Computed values

According to r2SCAN+D3(BJ)-ATM, Mg$_{3}$ZnSi$_{2}$O$_{8}$ in R$\bar{3}$m has a theoretical maximum bandgap in the neighbourhood of the Fermi energy of 4.563 eV and a theoretical ε(lowest unoccupied) − ε(highest occupied) of 4.563 eV.

According to optB88-vdW, BaI$_{2}$ in P31m has a theoretical maximum bandgap in the neighbourhood of the Fermi energy of 3.003 eV and a theoretical ε(lowest unoccupied) − ε(highest occupied) of 3.003 eV.

According to evGW@r2SCAN, In2Si2O7 in C2/m has a theoretical maximum bandgap in the neighbourhood of the Fermi energy of 5.828 eV and a theoretical ε(lowest unoccupied) − ε(highest occupied) of 5.828 eV.

At the mTASK level, Zn$_{6}$STe$_{5}$ in Pm shows a theoretical maximum bandgap in the neighbourhood of the Fermi energy of 2.163 eV and a theoretical ε(lowest unoccupied) − ε(highest occupied) of 2.163 eV.